First-principles data

Task: estimate the r2SCAN+rVV10 result for the reaction HF(g) → F(surface) + 1/2 H2(g) on Al(110) + 1.1 F/nm² (adsorbed on the bare surface) (0.90 nm² supercell) (remark: this method missed its lab check).
Answer: integral reaction energy at this coverage, averaged from zero coverage -1.75 eV

Q: What does r2SCAN+rVV10 give for the reaction HF(g) → HF(surface, split or whole) on Si(111) with a full top-site H termination (one H per top Si atom) after adsorbing 1.7 HF per nm² (1.15 nm² supercell) (remark: this method missed its lab check on metals; a rebuilt layer, which a real surface needn't reach)?
A: The integral reaction energy at this coverage, averaged from zero coverage is -0.91 eV and the incremental reaction energy, averaged from 0.9 per nm² up to this coverage is -1.34 eV.